Task: estimate the r2SCAN ΔSCF on r2SCAN+rVV10 geometries result for a surface Ni atom (bonded to 5 Si, and to Sn of the adsorbate; level with the adsorbate-free surface's top heavy atom) beside intact adsorbed Sn(NMe2)4 on clean NiSi(010) (Pnma setting, b the shortest axis) (coverage 0.44 × 10¹⁴ cm⁻²) (remark: its lab check passed, but had no case like this; the thin slab distorts; the surface is metastable, as it has a lower form; at best metastable, as a reacted form is lower).
Answer: XPS chemical shift of Ni 2p3/2 from the substrate component -0.85 eV, Ni 2p3/2 XPS shift due to initial-state effects, measured from the substrate's own peak -0.77 eV and final-state term of ΔE<sub>B</sub>(Ni 2p3/2) relative to the substrate peak -0.08 eV